crystal  space group  case  method  result
Al3IrZr2  R-3m, no. 166  (11-20)-oriented surface  r²SCAN  work function 4.17 eV
Ba2Rb2O3  R-3m, no. 166  -  r²SCAN  density 4.77 g/cm³; energy above competing phases 32 meV/atom; cohesive energy 4.01 eV/atom